DFT results

When V_Sn^0 (site 1 of 2) in PbSnO3 in C2/c (40-atom cell, from the pure elements) is calculated with GAM (remark: doubtful: it includes the strain energy of another functional's geometry), the defect formation enthalpy ΔH_f is 5.34 eV.